Calculations on LuScTi2O7 (C2) with r²SCAN yield a static dielectric constant κ of 14.5.

With r2SCAN+D4, we obtain for RbK2Cu3P2 (R-3m) a static dielectric constant κ of 10.2.